According to MACE-MPA-0 (machine-learned potential), La2Co2O5 [C2/c, No. 15] has a θD from elastic constants of 329.0 K. At the DFT-PBEsol level, Sc2InAlN4 [P4/mmm] shows a θD from elastic constants of 749.4 K. According to DFT-r2SCAN, LuNiGa2 [Cmcm, No. 63] has a θD from elastic constants of 341.4 K. At the DFT-PBEsol level, ZrHf2S [Cmcm, No. 63] shows a θD from elastic constants of 307.2 K. According to DFT-PBEsol, MgPbP2 [I-42d] has a θD from elastic constants of 244.0 K. At the DFT-r2SCAN level, Ti3RhCo4Ir4 [P2/m, No. 10] shows a θD from elastic constants of 404.0 K. According to PET-OMAD-S+D3(BJ) (machine-learned potential), MgLi2SiSTe3 [Cm, No. 8] has a θD from elastic constants of 190.6 K. According to HSEsol, Ti3V2Al [Cmmm, No. 65] has a θD from elastic constants of 345.4 K. According to DFT-PBEsol, Zr3GaN [Cmcm, No. 63] has a θD from elastic constants of 467.1 K. According to MACE-MPA-0+D3(BJ) (machine-learned potential), Sr2LaTaO6 [C2/m, No. 12] has a θD from elastic constants of 361.1 K. According to DFT-PBEsol, TaNb2W2Mo [Amm2] has a θD from elastic constants of 328.3 K. At the PET-MAD-S 1.6 (machine-learned potential) level, ordered ZnTe0.6Se0.4 [C2, No. 5] shows a θD from elastic constants of 243.6 K. According to MEAM (force field), Ti3NiAl6 [Amm2] has a θD from elastic constants of 490.1 K. At the DFT-PBEsol level, FeCo5Ga6 [Immm, No. 71] shows a θD from elastic constants of 484.8 K. According to MACE-MPA-0 (machine-learned potential), SnPbGe6Se6Te2 [Pm] has a θD from elastic constants of 157.1 K. At the DFT-PBEsol level, MgSc2Zn [P4mm] shows a θD from elastic constants of 385.1 K.